Ca2In13Sb (space group P4/mmm) was studied in r2SCAN+rVV10, where its ratio of the second-greatest to the greatest of the three principal plasma energies equals 1, its share of sunlight that a flat surface absorbs equals 15 %, its transmittance of daylight through a film 10 nm thick equals 17 %, its plasmonic quality −ε1/ε2 at 532 nm equals 2.08, its reflectance at 532 nm equals 85 % and its contrast of the reflectance between polarisations at 532 nm equals 4 points.

Rb2PdAs2 (space group Cmcm) was studied in r2SCAN+rVV10, where its volume equals 30.0 Å³ per atom.

Within a learned potential, on a structure that the potential relaxed and DFT didn't, Cs3LiF4 (space group R-3c) is found to have a volume by a learned potential, on a structure that it relaxed and DFT didn't of 22.58 Å³ per atom, a formation energy by a learned potential, on a structure that it relaxed and DFT didn't of -2.927 eV per atom and an energy above rivals by a learned potential, on a structure that it relaxed and DFT didn't of 31 meV per atom.

Within r2SCANh, KHI2 (space group Pmmn) is found to have a calculated least direct gap of 4.75 eV, a calculated band gap with spin-orbit coupling of 4.54 eV, a density of 2.92 g/cm³ and an energy above competing phases of 29 meV/atom.

antiperovskite Mg3BiN (temperature: 600, bands: hse06, carriers: holes, doping: 19) was studied in strained cells' levels (r2SCAN, without spin-orbit coupling), where its holes' deformation potential equals 2.0 eV.

Within DFT-r2SCAN, BeHfO3 (space group R-3c) is found to have a formation energy of -3.35 eV per atom.

Within Boltzmann equation in r2SCAN, palladium diarsenide (PdAs2) (space group C2/c) (temperature: 300) is found to have a mean lattice thermal conductivity in r2SCAN at 300 K of 21.6 W/(m K), a lattice thermal conductivity in its worst direction at 300 K by the Boltzmann equation in r2SCAN of 11.24 W/(m K), a ratio of the best direction's lattice thermal conductivity to the worst's at 300 K by the Boltzmann equation in r2SCAN of 2.54, a mean width of the phonons, as a share of their frequency, at 300 K by the Boltzmann equation in r2SCAN of 0.40 % and a share of the lattice thermal conductivity that is tunnelling between modes at 300 K by the Boltzmann equation in r2SCAN of 0.00 %.

Within DFT-r2SCAN, TiNbB4 (space group Cmcm) is found to have a resistivity at 300 K of 6.0 μΩ cm.